amorphous HfO2 with 6.7 OH per nm², reaction [C2H5O]* + HfCl4 → Cl* + [C2H5O]HfCl3 at a full inhibitor layer of ethanol (bound by EtOH + OH* → C2H5O* + H2O; 5.9 per nm²), less one molecule per cell,, 1.19 nm² cell by optB88-vdW//r²SCAN+rVV10 (remark: not checked against measurements; from a constrained structure, not a true saddle; one patch of a glass that a learned potential made; the top may be a constrained point on the way into the layer) => transition-state energy relative to the separated reactants -0.61 eV
amorphous SiO2 with 4.1 OH per nm², reaction O-H* + Ru(chd)(CO)3 → O-Ru(CO)3(chd·H)* (Ru(chd)(CO)3 = tricarbonyl(1,3-cyclohexadiene)ruthenium) at a full inhibitor layer of butylphosphonic acid (bound by BuPO3H2 + OH* → PC4H10O3* + H2O; 3.4 per nm²), 1.45 nm² cell by HSE06-D3(BJ)//r²SCAN+rVV10 (remark: not checked against measurements; from a constrained structure, not a true saddle; one patch of a glass that a learned potential made; the slab has a lower form) => transition-state energy relative to the separated reactants 4.87 eV, transition-state energy relative to the adsorbed state 5.63 eV, inhibitor-induced shift in transition-state energy (inhibited minus uninhibited surface, each at its best site) 5.00 eV
amorphous Si3N4 with surface densities of 4.3 NH2 and 4.3 NH per nm², reaction N-H* + Ru(EtCp)2 → N-Ru(EtCp)* + EtCpH (Ru(EtCp)2 = bis(ethylcyclopentadienyl)ruthenium) at a full inhibitor layer of methanesulfonic acid (bound by MeSO3H + NH2* → CH3SO3* + NH3; 3.4 per nm²), A = 1.16 nm² per cell by ωB97M-V//r²SCAN+rVV10 (remark: not checked against measurements; a higher saddle may lie on the way; its edge-sharing tetrahedra may be unusually reactive; one patch of a glass that a learned potential made; the slab has a lower form) => transition-state energy relative to the separated reactants 3.77 eV, transition-state energy relative to the adsorbed state 4.66 eV, inhibitor-induced shift in transition-state energy (inhibited minus uninhibited surface, each at its best site) 1.78 eV
clean copper (111) surface, reaction Ru(EtCp)2 → C14H17Ru* + H* (by C-H scission; Ru(EtCp)2 = bis(ethylcyclopentadienyl)ruthenium) at a full inhibitor layer of butanethiol (bound by BuSH → C4H9S* + ½ H2; 6.1 per nm²), A = 1.48 nm² per cell by rev-vdW-DF2//r²SCAN+rVV10 (remark: not checked against measurements; a surface atom is drawn up, over an unknown barrier; from a constrained structure, not a true saddle) => transition-state energy relative to the separated reactants 3.00 eV, transition-state energy relative to the adsorbed state 3.43 eV, inhibitor-induced shift in transition-state energy (inhibited minus uninhibited surface, each at its best site) 2.66 eV
amorphous phase of Y2Si2O7, reaction Y-O + H2O → Y-OH + H-O of one molecule with one Y-O bond, one site picked for a low TS, d(Y–O) = 2.32 Å, CN(attacked Y) = 8 O, CN(leaving O) = 1 Si + 2 Y, angles to the bond at O = 100°, 163° by rev-vdW-DF2 on r²SCAN+rVV10 geometries (remark: barely checked against measurements; a learned potential made the glass; other bonds change too; probably about 0.2 eV too low, to judge by coupled cluster on molecules; the search is unsure in glasses with a metal; the attacked bond doesn't fully break) => transition-state energy relative to the gas-phase molecule and pristine glass -0.87 eV, activation energy relative to the molecule's lowest-energy state next to the bond 0.65 eV
Si(100)-(2×1):Cl with one Cl on each dimer atom, etch step (*Ge)(*Si)SiCl2 + Cl(g) → (*Si)SiCl3 + *Ge• (Cl• breaking the Si-Ge back bond, from the Si side; once the site has reacted with 1 Cl2; Ge in place of one of the site's Si neighbours), surface area of 1.18 nm² per cell by RPBE//r²SCAN+rVV10 (remark: r2SCAN+rVV10 missed its lab check on barriers; includes the strain of a crowded layer; semilocal DFT tends to lower or remove radicals' barriers; without the halogen atom's spin-orbit coupling) => transition-state energy relative to the separated reactants 0.08 eV
clean tungsten (110) surface, reaction Mo(CO)6 → Mo(CO)5* + CO* at a full inhibitor layer of aniline (bound by aniline → C6H6N* + ½ H2; 2.0 per nm²), less one molecule per cell,, A = 1.48 nm² per cell by r²SCAN+rVV10 (remark: not checked against measurements; from a constrained structure, not a true saddle; other bonds change too) => transition-state energy relative to the separated reactants -5.96 eV, inhibitor-induced shift in transition-state energy (inhibited minus uninhibited surface, each at its best site) -0.36 eV
borophosphosilicate glass with three B and two P to 14 Si (modelled as Si28B6P4O75), reaction P=O + H2O → P(OH)-OH of one molecule with one P=O bond, at one 1.45 Å bond picked for a low transition state, with the attacked P bonded to 4 O, and the double bond's O to 1 P by PBE0-D3(BJ) on r²SCAN+rVV10 geometries (remark: barely checked against measurements; the glass is a bond-switching model; other bonds change too; probably about 0.2 eV too low, to judge by coupled cluster on molecules; the highest of 2 saddles; a higher saddle may lie on the way) => transition-state energy relative to the gas-phase molecule and pristine glass 0.69 eV
monoclinic ZrO2(-111), hydroxylated (4.5 bridging OH per nm²), reaction O-[C4H12NSi]* + Ru(EtCp)2 → O-Ru(EtCp)* + [C4H12NSi]EtCp* (Ru(EtCp)2 = bis(ethylcyclopentadienyl)ruthenium) at a full inhibitor layer of bis(dimethylamino)dimethylsilane (bound by SiMe2(NMe2)2 + H* → SiC4H12N* + C2H7N; 2.3 per nm²), less one molecule per cell,, A = 1.33 nm² per cell by HSE06-D3(BJ)//r²SCAN+rVV10 (remark: not checked against measurements; from a constrained structure, not a true saddle) => transition-state energy relative to the separated reactants 5.93 eV, transition-state energy relative to the adsorbed state 7.28 eV
organosilicate glass (SiCOH) in porous form (methyl:Si = 2:3, cell formula Si27C18O45H54), reaction Si-CH3 + HCl → Si-Cl + CH4 of one molecule with one Si-CH3 bond, on average for 3 bonds taken as representative by r²SCAN+rVV10 (remark: barely checked against measurements; the glass is a bond-switching model; probably about 0.2 eV too low, to judge by coupled cluster on molecules) => transition-state energy relative to the gas-phase molecule and pristine glass 1.64 eV, activation energy relative to the molecule's lowest-energy state next to the bond 2.01 eV
clean ruthenium (0001) surface, reaction TiCl4 → TiCl3* + Cl* at a full inhibitor layer of acetic acid (bound by AcOH → C2H3O2* + ½ H2; 7.6 per nm²), A = 1.57 nm² per cell by rev-vdW-DF2//r²SCAN+rVV10 (remark: not checked against measurements; the inhibitors move aside, over an unknown barrier) => transition-state energy relative to the separated reactants 1.75 eV, inhibitor-induced shift in transition-state energy (inhibited minus uninhibited surface, each at its best site) 4.52 eV, reaction energy from the separated reactants to the adsorbed products 0.79 eV
non-crystalline InGaZnO4 with 6.9 surface OH per nm², reaction O-TaCl4* + H2O → O-TaCl3(OH)* + HCl (co-reactant's ligand exchange; following O-H* + TaCl5 → O-TaCl4* + HCl; the grafted Ta is bonded to one O and one OH of the surface), A = 1.16 nm² per surface cell by ωB97M-V//r²SCAN+rVV10 (remark: r2SCAN+rVV10 missed its lab check on barriers; a higher saddle may lie on the way; one patch of a glass that a learned potential made) => transition-state energy relative to the separated reactants 0.09 eV, backward barrier from an intermediate 0.29 eV
OSG (SiCOH) with one methyl group per Si atom (modeled as Si22C22O33H66), reaction Si-CH3 + H2O → Si-OH + CH4 of one molecule with one Si-CH3 bond, site selected as typical, Si–C distance 1.84 Å, first shell of 3 O and 1 C for the attacked Si, 3 H and 1 Si for the leaving C, Si–C–neighbor angles 109°, 111°, 113° by PBE0-D3(BJ) on r²SCAN+rVV10 geometries (remark: barely checked against measurements; the glass is a bond-switching model; probably about 0.2 eV too low, to judge by coupled cluster on molecules) => transition-state energy relative to the gas-phase molecule and pristine glass 2.00 eV, activation energy relative to the molecule's lowest-energy state next to the bond 2.05 eV
bare Mo(110), reaction [C5H7O2]* + Mo(C6H6)2 → [C5H7O2]Mo(C6H6)* + C6H6 at a full inhibitor layer of acetylacetone (enol) (bound by Hacac → C5H7O2* + ½ H2; 3.3 per nm²), less one molecule per cell,, 1.54 nm² cell by optB88-vdW//r²SCAN+rVV10 (remark: not checked against measurements; a structure isn't fully relaxed; from a constrained structure, not a true saddle; the constraint may raise the top) => transition-state energy relative to the separated reactants 1.56 eV
amorphous phase of Ta2O5, reaction Ta-O + H2O → Ta-OH + H-O of one molecule with one Ta-O bond, for one 1.92 Å Ta–O bond selected for low product energy, attacked Ta coordinated by 6 O, leaving O by 2 Ta, Ta–O–Ta angle 143° by r²SCAN+rVV10 (remark: barely checked against measurements; a learned potential made the glass; probably about 0.2 eV too low, to judge by coupled cluster on molecules; the search is unsure in glasses with a metal; the attacked bond doesn't fully break) => transition-state energy relative to the gas-phase molecule and pristine glass 0.28 eV
BSG dielectric containing four boron atoms per 15 silicon atoms (represented by Si30B8O72), reaction B-O + NH3 → B-NH2 + H-O of one molecule with one B-O bond, for one 1.37 Å B–O bond selected for low product energy, attacked B coordinated by 3 O, leaving O by 2 B, B–O–B angle 130° by PBE0-D3(BJ) on r²SCAN+rVV10 geometries (remark: barely checked against measurements; the glass is a bond-switching model; probably about 0.2 eV too low, to judge by coupled cluster on molecules) => transition-state energy relative to the gas-phase molecule and pristine glass 0.37 eV, activation energy relative to the molecule's lowest-energy state next to the bond 1.42 eV
amorphous WO3, OH coverage 4.1 nm⁻² (native WOx model), reaction MoCl5 → MoCl4* + Cl* at a full inhibitor layer of butanethiol (bound by BuSH + OH* → C4H9S* + H2O; 4.1 per nm²), A = 1.46 nm² per cell by r²SCAN+rVV10 (remark: not checked against measurements; from a constrained structure, not a true saddle; one patch of a glass that a learned potential made) => transition-state energy relative to the separated reactants -0.71 eV, inhibitor-induced shift in transition-state energy (inhibited minus uninhibited surface, each at its best site) 0.03 eV
amorphous Si2N2O with 1.7 NH2, 3.4 OH and 3.4 NH per nm², reaction O-H* + MoCl5 → O-MoCl4* + HCl, 1.18 nm² cell by r²SCAN+rVV10 (remark: this method missed its lab check on barriers; its edge-sharing tetrahedra may be unusually reactive; one patch of a glass that a learned potential made; the products lie above the transition state; the saddle may be that of another motion; the slab has a lower form) => transition-state energy relative to the separated reactants -0.86 eV, largest step barrier relative to a minimum on the path 1.20 eV
non-crystalline Al2O3 with 7.2 surface OH groups per square nanometer, reaction Hf(MeCp)2Me(OMe) → Hf(MeCp)2(OMe)* + Me* (Hf(MeCp)2Me(OMe) = methoxo(methyl)bis(methylcyclopentadienyl)hafnium), A = 2.22 nm² per cell by optB88-vdW//r²SCAN+rVV10 (remark: r2SCAN+rVV10 missed its lab check on barriers; one patch of a glass that a learned potential made; the slab has a lower form) => transition-state energy relative to the separated reactants -0.34 eV
amorphous phase of HfSiO4, reaction Hf-O + NH3 → Hf-NH2 + H-O of one molecule with one Hf-O bond, for one 2.11 Å bond chosen as representative, with 6 O around the Hf under attack and 1 Si plus 2 Hf around the leaving O, at 92° and 135° to the bond by PBE0-D3(BJ) on r²SCAN+rVV10 geometries (remark: barely checked against measurements; a learned potential made the glass; other bonds change too; probably about 0.2 eV too low, to judge by coupled cluster on molecules; the search is unsure in glasses with a metal; the attacked bond doesn't fully break) => transition-state energy relative to the gas-phase molecule and pristine glass 1.58 eV, activation energy relative to the molecule's lowest-energy state next to the bond 1.98 eV
SiOₓ glass (x = 1.75, simulated as Si40O70), reaction Si-O + H2O → Si-OH + H-O of one molecule with one Si-O bond, at one 1.64 Å bond picked for a low transition state and for a low product, with the attacked Si bonded to 3 O and 1 Si, and the leaving O to 2 Si at an angle of 139° to the bond by rev-vdW-DF2 on r²SCAN+rVV10 geometries (remark: barely checked against measurements; the glass is a bond-switching model; probably about 0.2 eV too low, to judge by coupled cluster on molecules) => transition-state energy relative to the gas-phase molecule and pristine glass 0.54 eV, activation energy relative to the molecule's lowest-energy state next to the bond 0.87 eV
bare Co(0001), reaction MoCl5 → MoCl4* + Cl* at a full inhibitor layer of 3-hexyne (bound by hexyne → C6H9* + ½ H2; 3.4 per nm²), 1.47 nm² cell by rev-vdW-DF2//r²SCAN+rVV10 (remark: not checked against measurements; from a constrained structure, not a true saddle) => transition-state energy relative to the separated reactants -0.90 eV
unpassivated TiN(100) surface, reaction BH3 → BH2* + H* (dissociative adsorption), A = 1.16 nm² per surface cell by RPBE//r²SCAN+rVV10 (remark: r2SCAN+rVV10 missed its lab check on barriers) => transition-state energy relative to the separated reactants -0.12 eV, barrier for the reverse reaction 0.39 eV
organosilicate glass (SiCOH) with one methyl group to three Si (modelled as Si30C10O55H30), reaction Si-O + HF → Si-F + H-O of one molecule with one Si-O bond, at one 1.62 Å bond picked as typical, with the attacked Si bonded to 4 O, and the leaving O to 2 Si at an angle of 132° to the bond by PBE0-D3(BJ) on r²SCAN+rVV10 geometries (remark: barely checked against measurements; the glass is a bond-switching model; probably about 0.2 eV too low, to judge by coupled cluster on molecules; the highest of 2 saddles) => transition-state energy relative to the gas-phase molecule and pristine glass 1.14 eV, activation energy relative to the molecule's lowest-energy state next to the bond 1.53 eV
silicon-rich a-SiN:H ([H] = 13 at.%, cell composition Si52N56H16), reaction Si-H + HF → Si-F + H2 of one molecule with one Si-H bond, at one 1.49 Å bond picked for a low transition state, with the attacked Si bonded to 1 H, 2 N and 1 Si, and the leaving H to 1 Si by rev-vdW-DF2 on r²SCAN+rVV10 geometries (remark: barely checked against measurements; the glass is a bond-switching model; probably about 0.2 eV too low, to judge by coupled cluster on molecules) => transition-state energy relative to the gas-phase molecule and pristine glass 0.54 eV, activation energy relative to the molecule's lowest-energy state next to the bond 1.08 eV
phosphosilicate glass (P/Si molar ratio 0.125, simulated as Si32P4O74), reaction Si-O + H2O → Si-OH + H-O of one molecule with one Si-O bond, representative scissile bond of 1.62 Å, attacked Si center 4-fold coordinated by O, departing O 2-fold by Si with a bond angle of 137° by r²SCAN+rVV10 (remark: barely checked against measurements; the glass is a bond-switching model; probably about 0.2 eV too low, to judge by coupled cluster on molecules; includes a lasting rearrangement of the glass) => transition-state energy relative to the gas-phase molecule and pristine glass 1.35 eV
amorphous phase of Nb2O5, reaction Nb-O + H2O → Nb-OH + H-O of one molecule with one Nb-O bond, on average for 3 bonds taken as representative by r²SCAN on r²SCAN+rVV10 geometries (remark: barely checked against measurements; a learned potential made the glass; probably about 0.2 eV too low, to judge by coupled cluster on molecules; the search is unsure in glasses with a metal; at some sites the attacked bond doesn't fully break) => transition-state energy relative to the gas-phase molecule and pristine glass 0.75 eV